Crystal, Symmetry, System, experiment, Method, Remark, Result
Zn₂SeTe, "P3m1, no. 156", -, -, DFT (PBEsol), -, lowest optical phonon at the zone centre (negative if imaginary) 43.97 cm⁻¹
Li7Au2N3, R-3m, -, -, PBE+D3, -, lowest optical phonon at the zone centre (negative if imaginary) -210.3 cm⁻¹
rutile (TiO₂), -, "(100) biaxial strain, ε = -3%", -, DFT (PBE), doubtful, lowest optical phonon at the zone centre (negative if imaginary) 37.09 cm⁻¹
BaTiO3, Amm2, +0.75% biaxial strain in the (010) plane, "unstrained BaTiO3 (P4mm): electronic permittivity = 5.76 (square of refractive index); unstrained BaTiO3 (orthorhombic, Amm2): refractive index = 2.395 (at 589 nm, least principal value)", DFT (PBEsol), -, lowest optical phonon at the zone centre (negative if imaginary) -131.7 cm⁻¹; mean electronic relative permittivity 6.063; long-wavelength refractive index (mean over directions) 2.462
SnGeS2, Cm, -, -, PET-OMat-S (machine-learned potential), -, lowest optical phonon at the zone centre (negative if imaginary) 73.66 cm⁻¹
rock-salt LiCl, -, "(110) biaxial strain, ε = +4.5%", "unstrained LiCl (Fm-3m): electronic permittivity = 2.79; unstrained LiCl (NaCl type, Fm-3m): refractive index = 1.662 (at 589 nm, 291 K)", DFT (r2SCAN), -, lowest optical phonon at the zone centre (negative if imaginary) 83.86 cm⁻¹; mean electronic relative permittivity 2.745; long-wavelength refractive index (mean over directions) 1.657
Si₂GeSn, "Pmm2, no. 25", "+4.5% shear, axes [100] and [001]", -, GFN1-xTB (tight binding), -, lowest optical phonon at the zone centre (negative if imaginary) 57.97 cm⁻¹
zinc-blende ZnS, F-43m, +2% uniaxial strain along [111], "unstrained ZnS (zincblende, F-43m): electronic permittivity = 5.35; unstrained ZnS (β, F-43m): refractive index = 2.4", DFT (PBEsol), -, lowest optical phonon at the zone centre (negative if imaginary) 270.6 cm⁻¹; mean electronic relative permittivity 6.078; long-wavelength refractive index (mean over directions) 2.465
Ta₂CAl, "R3̄m, no. 166", -, -, PET-MAD-S 1.6 (machine-learned potential), -, lowest optical phonon at the zone centre (negative if imaginary) 125.8 cm⁻¹
α-MgCl₂, -, -, -, PBE+D3(BJ), -, lowest optical phonon at the zone centre (negative if imaginary) 156.9 cm⁻¹
wurtzite InSb, -, "+1% (112̄0) biaxial strain, out-of-plane dimension fixed", -, DFT (PBE), -, lowest optical phonon at the zone centre (negative if imaginary) 30.97 cm⁻¹
Ga₂AlAs₂Sb, "P3m1, no. 156", -, -, SevenNet-0 (machine-learned potential), -, lowest optical phonon at the zone centre (negative if imaginary) 47.75 cm⁻¹
CuAu-ordered AlGaAs₂, -, "(110) biaxial strain, ε = +1.5%", -, DFT (PBE), -, lowest optical phonon at the zone centre (negative if imaginary) 87.48 cm⁻¹
InLiO, "P4/mmm, no. 123", "(110) biaxial strain, ε = +4.5%", -, PET-OMAD-S (machine-learned potential), -, lowest optical phonon at the zone centre (negative if imaginary) 62.22 cm⁻¹
MgZnW2O8, P2, -, -, DFT (PBEsol), -, lowest optical phonon at the zone centre (negative if imaginary) 95.24 cm⁻¹
GeSiC₂, "P6̄m2, no. 187", -1% [0001] uniaxial strain, -, PBEsol+D3(BJ)-ATM, -, lowest optical phonon at the zone centre (negative if imaginary) 53.14 cm⁻¹; mean electronic relative permittivity 10.12; long-wavelength refractive index (mean over directions) 3.182